First-principles data

compound & system & method & remark & E_f of the added H vs. H2 at 0 K (uncorrected) [eV] \\
\hline
short-circuited TiN(111)/Hf0.5Zr0.5O2(001)/TiN(111) capacitor with a polar Pca2_1 film and Ti-terminated electrodes & 8 cation planes thick, ordered alloy, rock-salt TiN strained to fit the film, abrupt single-domain model, polarization counted from cubic fluorite, polarized from bottom to top, with one added H atom between cation planes 3 and 4 from the bottom, one per 79 Å², neutral cell & RPBE on r²SCAN+rVV10 geometries & not checked against measurements; the film became distorted at an interface & 2.07 \\